Within r2SCAN+rVV10, the etch step (*Si)2SiF2 → the surface without it + SiF2(g) (SiF2 leaving; once the site has reacted with 1 F2) on Si₀.₅Ge₀.₅(100)-2×1 with one F saturating the dangling bond of each dimer atom (reacting Si initially bonded to two F (1.59, 1.59 Å) and two Si (2.34, 2.34 Å), breaking the 2.34 Å bond, cell area 1.22 nm²) (remark: its k-points omit Γ, so the gap may be too wide; one random arrangement of the alloy) is found to have a highest occupied level of the slab (before the step, relative to vacuum) of -7.05 eV, a lowest unoccupied level of the slab (before the step, relative to vacuum) of -5.57 eV, a highest occupied level of the slab (after the step, with any gaseous product gone, relative to vacuum) of -7.04 eV and a lowest unoccupied level of the slab (after the step, with any gaseous product gone, relative to vacuum) of -6.30 eV.
the gas-phase reaction IrCl → Ir + Cl was studied in CCSD(T)//PBE0-D3(BJ) (remark: not checked against measurements; spin-orbit coupling is treated only roughly), where its bond dissociation enthalpy at 298 K equals 314.7 kJ/mol.
gaseous SbH2(OiPr) (name: dihydrido(isopropoxo)antimony) was studied in binary-encounter-Bethe (BEB) theory on Hartree-Fock orbitals with an ωB97M-V threshold (remark: not checked against measurements), where its electron-impact ionization rate coefficient (Maxwellian electrons, kT = 2 eV) equals 3.3e-16 m³/s, its electron-impact ionization rate coefficient (Maxwellian electrons, kT = 3 eV) equals 2.8e-15 m³/s, its electron-impact ionization rate coefficient (Maxwellian electrons, kT = 5 eV) equals 1.8e-14 m³/s and its electron-impact ionization rate coefficient (Maxwellian electrons, kT = 10 eV) equals 9.8e-14 m³/s.
Within LAK + Boltzmann transport with a constant relaxation time, Pt₅Se₄ (No. 14) (r2SCAN-optimized geometry with lattice parameters b < a < c) (remark: the same calculation in r2SCAN missed its lab check on Hall coefficients for a constant mean free path) is found to have an ordinary weak-field Hall coefficient at 295 K (negative if electron-like) (averaged over directions) of 0.776 ×10⁻¹⁰ m³/C.
Within HSE06, Hf-for-S substitution in a freestanding 1T-phase HfS₂ monolayer (remark: a charge is only barely stable; such values missed their lab check) is found to have a transition level above valence band (0/-1) of 2.12 eV, a transition level below conduction band (0/-1) of 0.06 eV, a transition level relative to the vacuum level (0/-1) of -4.93 eV, a transition level above valence band (-1/-2) of 2.59 eV, a transition level below conduction band (-1/-2) of -0.41 eV and a transition level relative to the vacuum level (-1/-2) of -4.47 eV.
Ti,C-codoped wurtzite AlN with 2.08% of the cation sites occupied by Ti and 2.08% of the anion sites by C (stress-free, Al₄₇TiCN₄₇ SQS supercell, one configuration) was studied in r2SCAN+rVV10 (remark: not checked against measurements), where its lattice constant a equals 3.113 Å and its lattice constant c equals 4.972 Å.
YAgPb (No. 189) was studied in r2SCAN, where its lattice constant a equals 7.536 Å and its lattice constant c equals 4.504 Å.
PH₃/NiAl(110), clean surface (non-dissociative adsorption, θ = 1.08 nm⁻²) was studied in rev-vdW-DF2 (remark: the same calculation in r2SCAN+rVV10 missed its lab check), where its adsorption energy (negative if bound) equals -0.92 eV.
Within r2SCAN, CoSi2 (Fm-3m) (fluorite-type structure, in compression along [110], other stresses relaxed) (remark: past the first instability in r2SCAN) is found to have a shortest Si-Si distance (among the unstrained crystal's neighbours, at the highest stress) of 2.48 Å, a longest Si-Si distance (among the unstrained crystal's neighbours, at the highest stress) of 3.42 Å, a shortest Co-Si distance (among the unstrained crystal's neighbours, at the highest stress) of 2.28 Å and a longest Co-Si distance (among the unstrained crystal's neighbours, at the highest stress) of 2.34 Å.
Within rev-vdW-DF2, an ordered monolayer of the alkene C10H20 (Si-H* + R-CH=CH2 → Si-CH2CH2R*, R = octyl) on H-passivated Si(100)-2×1 surface with H–Si–Si–H dimers (molecules packed at 3.38 per nm², 2 to a cell) is found to have a number of gauche bonds in the tails of 0 per cell, a mean number of bonds to the surface of 1 per molecule and a mean bond length from the molecule's C to the surface's Si of 1.92 Å.
Within r2SCAN+rVV10//rev-vdW-DF2, CH3CH2CH2CH3 adsorbed on Si-terminated hexagonal MoSi2(10-11) (remark: the same calculation in rev-vdW-DF2 missed its lab check) is found to have an adsorption energy (negative if bound) of -0.39 eV and a formation energy (against CH4(g) and H2(g)) of 1.82 eV.
CH₂CHCHCH₂O adsorbed on the Ru(101̄5) surface was studied in r2SCAN+rVV10//rev-vdW-DF2 (remark: the same calculation in rev-vdW-DF2 missed its lab check), where its formation energy (against CH4(g), H2O(g) and H2(g)) equals 2.29 eV.
Within r2SCAN with half a core hole, an O atom (neighbours Ga at 1.82 Å (which has 4 O), Zn at 1.99 Å (4 O), In at 2.06 Å (5 O)) in amorphous 2:1:2 indium-gallium-zinc oxide (defect-free, melt-quenched sample 1, broadened by 1 eV, energy scale aligned to the experimental peak of ZnO) (remark: such values missed their lab check; a learned potential made the glass) is found to have an onset of the O K-edge absorption (where the cross-section reaches 0.25 Mb) of 531.87 eV, a centroid of the O K-edge absorption (over 528 to 548 eV) of 538.60 eV, a peak energy of the O K-edge absorption (1st of 3 peaks) of 535.2 eV, a peak energy of the O K-edge absorption (2nd of 3 peaks) of 537.7 eV and a peak energy of the O K-edge absorption (3rd of 3 peaks) of 541.0 eV.
Within CCSD(T)//PBE0-D3(BJ), the gas-phase reaction ZrI4 + H2S → ZrI3(SH) + HI (remark: not checked against measurements) is found to have a reaction enthalpy at 298 K of 56.2 kJ/mol.
Within optB88-vdW//rev-vdW-DF2, the reaction Rh(EtCp)(cod)* + O* → Rh(cyclo[CH2CH2CHCHCH2CHCHCH])(EtCp)* + OH* on Rh(111) (cod: 1,5-cyclooctadiene) (remark: the same calculation in rev-vdW-DF2 missed its lab check) is found to have an activation barrier from the separately adsorbed reactants of 1.37 eV.
The O atom (of those within 4 Å) whose 1s level changes most at an O vacancy (charge 0) in amorphous 2:1:1 indium-gallium-zinc oxide was studied in LAK on r2SCAN geometries (remark: such values missed their lab check; a learned potential made the glass; some sites may ionize in a larger cell; some sites include a lasting rearrangement of the glass), where its size of the quadrupole coupling C_Q of ¹⁷O (mean over 27 sites) equals 3.11 MHz, its size of the quadrupole coupling C_Q of ¹⁷O (lowest of 27 sites) equals 1.63 MHz, its size of the quadrupole coupling C_Q of ¹⁷O (highest of 27 sites) equals 5.51 MHz, its scatter (1σ) of the size of the quadrupole coupling C_Q of ¹⁷O (over 27 sites) equals 1.17 MHz, its size of the quadrupole coupling C_Q of ¹⁷O (mean over the 4 sites where it's bonded to 2 In and 1 Ga) equals 3.68 MHz and its size of the quadrupole coupling C_Q of ¹⁷O (mean over the 5 sites where it's bonded to 2 In, 1 Ga and 1 Zn) equals 2.72 MHz.
Within r2SCAN, an O atom (bonded to 4 In; to 3 In and 1 Zn without the defect; 3.71 Å from the defect) at an O vacancy holding one H (charge +1; as H on metal; the missing O was bonded to 2 In and 2 Ga; nearest metals Ga at 1.8 Å, Ga at 2.1 Å, In at 2.5 Å, In at 2.5 Å and Zn at 3.2 Å) in amorphous 4:2:3 indium-gallium-zinc oxide (remark: such values missed their lab check; a learned potential made the glass) is found to have a quadrupole coupling C_Q of ¹⁷O of -2.48 MHz and a field-gradient asymmetry η of 0.46.
The reaction GaCl(g) → GaCl* (adsorption of a growth species) on 2×1 reconstruction of the clean Ge(001) surface (in-plane supercell area 2.56 nm²) was studied in HSE06-D3(BJ)//r2SCAN+rVV10 (remark: not checked against measurements), where its adsorption energy (negative if bound) equals -1.43 eV.
The reaction Al* + 3 F* + 2 Al(CH3)3(g) → Al vacancy + 3 AlF(CH3)2(g) at a top Al atom (originally bonded to 4 F and 2 O) on amorphous AlOF (rebuilt surface geometry, in-plane cell area 1.39 nm²) was studied in rev-vdW-DF2//r2SCAN+rVV10 (remark: r2SCAN+rVV10 missed its lab check on which materials etch; one site of one small amorphous model), where its overall reaction energy per atom removed equals 4.09 eV.
anatase TiO2 with 6 Ge for Ti in 8 formula units (one quasi-random cell, stress-free, space group C2/m, the ideal anatase cell's axes a ≤ b) was studied in PBEsol on r2SCAN+rVV10 geometries (remark: not checked against measurements), where its mean Born effective charge of O along a equals -2.31 e, its mean Born effective charge of O along b equals -2.33 e and its mean Born effective charge of O along c equals -2.17 e.
acid hydrolysis of the Si–C bond in the low-k organosilicate cluster model Si(CH₃)₂(OH)-CH₃ by aqueous H₃O⁺ (extra explicit waters: 3, etchant: 1 M, mechanism: direct (no adduct), path: alternative to the lowest found) was studied in ωB97M-V/SMD//B3LYP-D4 (remark: this method missed its lab check; probably too high, as the hydronium must stay beside the bond), where its Gibbs energy barrier at 25 °C (largest rise from the reactants or any minimum reached first) equals 164.7 kJ/mol.
Ce-doped monoclinic HfO₂ (space group P21/c), 6.25% of cation sites, with the dopants filling adjacent cation planes one after another normal to the b axis of the polar phase (no applied stress or strain, modeled with a Hf₃₀Ce₂O₆₄ cell) was studied in HSE06 on r2SCAN+rVV10 geometries (remark: not checked against measurements), where its energy relative to the polar Pca21 phase equals -55.1 meV per formula unit.
interstitial hydrogen close to the interface between Al₂O₃ and GaN(0001) (3.7 Å from interface 1 into the amorphous Al₂O₃ layer, Ga-polar GaN(0001) in contact with a-Al₂O₃, +1 charge state bonded to 1 O, -1 charge state bonded to 2 Al) was studied in HISS (remark: one site in one model; its depth differs with its charge; the same calculation in HSE06 missed its lab check), where its transition level above valence band of GaN (+1/-1) equals 3.16 eV.
Cl⁻ substitution at [PtCl₅(OH)]²⁻ in water (consuming H⁺ and giving [PtCl₆]²⁻ + H₂O) was studied in ωB97M-V/SMD//B3LYP-D4 with no outer waters and a literature proton hydration energy (remark: not checked against measurements, and ωB97M-V/SMD's mean absolute error on binding constants is 8.1 log units), where its log10 of the equilibrium constant at 25 °C equals 11.2 and its standard Gibbs energy of reaction at 25 °C equals -64.2 kJ/mol.